We ran DFT (r2SCAN) on an In atom (bonded to 6 O; 2.81 Å from the defect) at an O vacancy holding two H (charge +2; as one H on metal and a hydroxyl; the missing O was bonded to 1 In, 1 Ga and 1 Zn; nearest metals Ga at 1.8 Å, In at 2.4 Å, Zn at 2.5 Å, Zn at 3.0 Å and Ga at 3.6 Å) in amorphous InGaZnO4 (remark: such values missed their lab check, which had only other elements; a learned potential made the glass) and found that its quadrupole coupling constant C_Q of ¹¹⁵In is -134 MHz and its quadrupole asymmetry parameter η is 0.82.